When the band of the antisymmetric C-H stretch of CH2 bonded to C and N (the lower in wavenumber of 2 such; one mode per cell) at the reacting site after the step Hf(NEtMe)4 → Hf(NEtMe)3* + NEtMe* on bare Si(100), with buckled dimers (p(2×2)) (1.2 nm² cell) is calculated with r2SCAN+rVV10 (remark: the product may have lower forms), the harmonic wavenumber is 2950 1/cm, the fundamental frequency in the Morse oscillator model is 2816 1/cm and the ω_harm (D in place of H) is 2188 1/cm. We ran PBEsol on the band of the bend of OH bonded to Si (the 2nd highest in wavenumber of 3 such; one mode per cell) at the reacting site after the step O-H* + SiMe2(NMe2)2 → O-SiMe(NMe2)2* + CH4 on Q³ α-cristobalite SiO2(101) surface (4.9 SiOH nm⁻²) (1.6 nm² cell) (remark: such values missed their lab check in r2SCAN+rVV10; the product may have lower forms) and found that its harmonic wavenumber is 1049 1/cm. When the band of the Mo-N stretch of N bonded to Mo and Si (mixed with the Si-N stretch of N bonded to Mo and Si; one mode per cell) at the reacting site after the step N-MoCl4* + NH3 → N-MoCl3(NH2)* + HCl (earlier: MoCl5 binds at N-H and loses Cl as HCl; one surface proton had also moved) on β-Si3N4(0001) with 6.0 NH2 and 6.0 NH per nm² (1.5 nm² cell) is calculated with PBEsol (remark: such values missed their lab check in r2SCAN+rVV10; the product may have lower forms), the harmonic wavenumber is 1048 1/cm. When the F_O-N_O associate in o-hafnium oxide (space group Pca21) (charge +2, at a 3-fold site of O, C1 symmetry, local vibrational mode: the only one) is calculated with RPBE at r2SCAN's lattice (remark: its lab check passed, but had no case like this; may lie within the host's longitudinal optical band), the harmonic wavenumber is 785 1/cm.